HSE06+D3(BJ) predicts that a nanosheet of NiNbTe<sub>5</sub> (space group Cmcm) (1-layer slab) (remark: doubtful) has an E<sub>vac</sub> − E<sub>F</sub> of 4.95 eV.
HSE06 hybrid DFT gives In<sub>2</sub>GeSTe<sub>2</sub> (110) (space group I4mm) (11.8 Å thick film) (remark: doubtful: this k-mesh is coarse for a metal) an E<sub>vac</sub> − E<sub>F</sub> of 4.26 eV.